Q: What does detailed balance with unit sticking on optB88-vdW//rev-vdW-DF2 give for SiF4 adsorbed on the (110) facet of tetragonal-phase MoSi2 terminated by molybdenum and silicon (remark: the same calculation in rev-vdW-DF2 missed its lab check on binding energies)?
A: The log10(k_d/s⁻¹) for desorption at 200 °C is 11.7, the log10(k_d/s⁻¹) for desorption at 300 °C is 12.1 and the log10(k_d/s⁻¹) for desorption at 400 °C is 12.4.

Task: estimate the detailed balance with unit sticking on optB88-vdW//rev-vdW-DF2 result for Al(N(CH3)2)2F on the Al termination of Al3Ta(110) (remark: the same calculation in rev-vdW-DF2 missed its lab check on binding energies).
Answer: log10(k_d/s⁻¹) for desorption at 200 °C -12.5, log10(k_d/s⁻¹) for desorption at 300 °C -6.8 and log10(k_d/s⁻¹) for desorption at 400 °C -2.9

Task: estimate the detailed balance with unit sticking on r2SCAN+rVV10//rev-vdW-DF2 result for CH3CH(CH3)CH3 adsorbed on N/Ti-terminated TiN(100) (remark: the same calculation in rev-vdW-DF2 missed its lab check on binding energies).
Answer: log10(k_d/s⁻¹) for desorption at 200 °C 10.4, log10(k_d/s⁻¹) for desorption at 300 °C 11.2 and log10(k_d/s⁻¹) for desorption at 400 °C 11.7

Q: What does detailed balance with unit sticking on rev-vdW-DF2 give for N2H4 adsorbed on the Ir (111) facet (remark: this method missed its lab check on binding energies)?
A: The log10(k_d/s⁻¹) for desorption at 200 °C is -0.2, the log10(k_d/s⁻¹) for desorption at 300 °C is 2.8 and the log10(k_d/s⁻¹) for desorption at 400 °C is 4.9.

Task: estimate the detailed balance with unit sticking on RPBE//rev-vdW-DF2 result for surface-bound RuCl3 on aluminum-terminated RuAl(100) (remark: the same calculation in rev-vdW-DF2 missed its lab check on binding energies; a bond is so stretched that an adsorbate may be little more than its pieces; some starts fell apart, so it may be short-lived).
Answer: log10(k_d/s⁻¹) for desorption at 200 °C -31.4, log10(k_d/s⁻¹) for desorption at 300 °C -22.8 and log10(k_d/s⁻¹) for desorption at 400 °C -16.8

Q: What does detailed balance with unit sticking on r2SCAN+rVV10//rev-vdW-DF2 give for Al(CH3)Cl2 adsorbed on the Ni (111) facet (remark: the same calculation in rev-vdW-DF2 missed its lab check on binding energies; a bond is so stretched that an adsorbate may be little more than its pieces; some starts fell apart, so it may be short-lived)?
A: The log10(k_d/s⁻¹) for desorption at 200 °C is -5.7, the log10(k_d/s⁻¹) for desorption at 300 °C is -1.9 and the log10(k_d/s⁻¹) for desorption at 400 °C is 0.8.

Task: estimate the detailed balance with unit sticking on rev-vdW-DF2 result for cyclo[CH2CH2CH2CH2CH2] adsorbed on Al-terminated θ-CuAl2(001) (remark: this method missed its lab check on binding energies).
Answer: log10(k_d/s⁻¹) for desorption at 200 °C 11.6, log10(k_d/s⁻¹) for desorption at 300 °C 12.2 and log10(k_d/s⁻¹) for desorption at 400 °C 12.6

Task: estimate the detailed balance with unit sticking on optB88-vdW//rev-vdW-DF2 result for SiCl3CH3 adsorbed on the Mo (110) facet (remark: the same calculation in rev-vdW-DF2 missed its lab check on binding energies).
Answer: log10(k_d/s⁻¹) for desorption at 200 °C 8.7, log10(k_d/s⁻¹) for desorption at 300 °C 9.9 and log10(k_d/s⁻¹) for desorption at 400 °C 10.7

Q: What does detailed balance with unit sticking on rev-vdW-DF2 give for CH3CH2CH3 on (010)-oriented ScSi with a mixed Sc/Si terminating layer (crystal axes chosen so that c < a < b) (remark: this method missed its lab check on binding energies; the program warned about an electronic state)?
A: The log10(k_d/s⁻¹) for desorption at 200 °C is 11.3, the log10(k_d/s⁻¹) for desorption at 300 °C is 12.1 and the log10(k_d/s⁻¹) for desorption at 400 °C is 12.6.

Q: What does detailed balance with unit sticking on r2SCAN+rVV10//rev-vdW-DF2 give for adsorbed Al(acac)(CH3)2 on rhodium (211) (acac: acetylacetonate) (remark: the same calculation in rev-vdW-DF2 missed its lab check on binding energies; some starts fell apart, so it may be short-lived; the slab's lower magnetic state isn't used)?
A: The log10(k_d/s⁻¹) for desorption at 200 °C is -10.9, the log10(k_d/s⁻¹) for desorption at 300 °C is -5.7 and the log10(k_d/s⁻¹) for desorption at 400 °C is -2.0.

Q: What does detailed balance with unit sticking on r2SCAN+rVV10//rev-vdW-DF2 give for CH4 adsorbed on Si-terminated ZrSi2(021) (axes c < a < b) (remark: the same calculation in rev-vdW-DF2 missed its lab check on binding energies)?
A: The log10(k_d/s⁻¹) for desorption at 200 °C is 11.3, the log10(k_d/s⁻¹) for desorption at 300 °C is 11.3 and the log10(k_d/s⁻¹) for desorption at 400 °C is 11.3.

Q: What does detailed balance with unit sticking on RPBE//rev-vdW-DF2 give for H2O adsorbed on the W (110) facet (remark: the same calculation in rev-vdW-DF2 missed its lab check on binding energies)?
A: The log10(k_d/s⁻¹) for desorption at 200 °C is 12.4, the log10(k_d/s⁻¹) for desorption at 300 °C is 12.8 and the log10(k_d/s⁻¹) for desorption at 400 °C is 13.1.

Task: estimate the detailed balance with unit sticking on optB88-vdW//rev-vdW-DF2 result for CH4* on Si-terminated TiSi(210) (cell axes b < c < a) (remark: the same calculation in rev-vdW-DF2 missed its lab check on binding energies).
Answer: log10(k_d/s⁻¹) for desorption at 200 °C 11.7, log10(k_d/s⁻¹) for desorption at 300 °C 12.1 and log10(k_d/s⁻¹) for desorption at 400 °C 12.3

Q: What does detailed balance with unit sticking on rev-vdW-DF2 give for O2* on Si-terminated HfSi(210) (cell axes b < c < a) (remark: this method missed its lab check on binding energies; some starts fell apart, so it may be short-lived)?
A: The log10(k_d/s⁻¹) for desorption at 200 °C is -13.8, the log10(k_d/s⁻¹) for desorption at 300 °C is -8.6 and the log10(k_d/s⁻¹) for desorption at 400 °C is -5.0.

Q: What does detailed balance with unit sticking on optB88-vdW//rev-vdW-DF2 give for (CH3)3CNH2 adsorbed on Mo/N-terminated β-Mo2N(001) (remark: the same calculation in rev-vdW-DF2 missed its lab check on binding energies)?
A: The log10(k_d/s⁻¹) for desorption at 200 °C is 0.2, the log10(k_d/s⁻¹) for desorption at 300 °C is 3.2 and the log10(k_d/s⁻¹) for desorption at 400 °C is 5.2.

Q: What does detailed balance with unit sticking on r2SCAN+rVV10//rev-vdW-DF2 give for Al(CH3CH(CH2)CH3)2(CH3CH(CH3)O) adsorbed on Al-terminated γ-TiAl(110) (remark: the same calculation in rev-vdW-DF2 missed its lab check on binding energies; some starts fell apart, so it may be short-lived; the slab's lower magnetic state isn't used)?
A: The log10(k_d/s⁻¹) for desorption at 200 °C is -3.7, the log10(k_d/s⁻¹) for desorption at 300 °C is 0.4 and the log10(k_d/s⁻¹) for desorption at 400 °C is 3.2.

Q: What does detailed balance with unit sticking on rev-vdW-DF2 give for CH3OH adsorbed on Ru(10-15) (remark: this method missed its lab check on binding energies)?
A: The log10(k_d/s⁻¹) for desorption at 200 °C is 5.9, the log10(k_d/s⁻¹) for desorption at 300 °C is 7.6 and the log10(k_d/s⁻¹) for desorption at 400 °C is 8.8.

Task: estimate the detailed balance with unit sticking on rev-vdW-DF2 result for MoCl3 adsorbed on Si-terminated Mo5Si3(110) (remark: this method missed its lab check on binding energies).
Answer: log10(k_d/s⁻¹) for desorption at 200 °C -32.9, log10(k_d/s⁻¹) for desorption at 300 °C -24.0 and log10(k_d/s⁻¹) for desorption at 400 °C -17.7

Q: What does detailed balance with unit sticking on rev-vdW-DF2 give for O2 adsorbed on the Pt (111) facet (remark: this method missed its lab check on binding energies)?
A: The log10(k_d/s⁻¹) for desorption at 200 °C is 8.1, the log10(k_d/s⁻¹) for desorption at 300 °C is 9.6 and the log10(k_d/s⁻¹) for desorption at 400 °C is 10.6.

Q: What does detailed balance with unit sticking on rev-vdW-DF2 give for HCN adsorbed on Si-terminated C49-TiSi2(021) (axes a < c < b) (remark: this method missed its lab check on binding energies)?
A: The log10(k_d/s⁻¹) for desorption at 200 °C is -3.2, the log10(k_d/s⁻¹) for desorption at 300 °C is 0.4 and the log10(k_d/s⁻¹) for desorption at 400 °C is 2.9.

Q: What does detailed balance with unit sticking on rev-vdW-DF2 give for surface-bound Al(C2H5)F2 on aluminum-terminated Al3Ti(110) (remark: this method missed its lab check on binding energies)?
A: The log10(k_d/s⁻¹) for desorption at 200 °C is -1.9, the log10(k_d/s⁻¹) for desorption at 300 °C is 1.5 and the log10(k_d/s⁻¹) for desorption at 400 °C is 3.9.

Task: estimate the detailed balance with unit sticking on rev-vdW-DF2 result for CH3CHNCH3 adsorbed on the Cu (111) facet (remark: this method missed its lab check on binding energies).
Answer: log10(k_d/s⁻¹) for desorption at 200 °C 9.4, log10(k_d/s⁻¹) for desorption at 300 °C 10.5 and log10(k_d/s⁻¹) for desorption at 400 °C 11.3

Task: estimate the detailed balance with unit sticking on rev-vdW-DF2 result for HCHO on CsCl-type RuSi(110) terminated by both Ru and Si (remark: this method missed its lab check on binding energies).
Answer: log10(k_d/s⁻¹) for desorption at 200 °C 7.8, log10(k_d/s⁻¹) for desorption at 300 °C 9.4 and log10(k_d/s⁻¹) for desorption at 400 °C 10.5

Task: estimate the detailed balance with unit sticking on rev-vdW-DF2 result for HCl adsorbed on Co/Si-terminated CoSi2(110) (remark: this method missed its lab check on binding energies).
Answer: log10(k_d/s⁻¹) for desorption at 200 °C 11.7, log10(k_d/s⁻¹) for desorption at 300 °C 12.0 and log10(k_d/s⁻¹) for desorption at 400 °C 12.2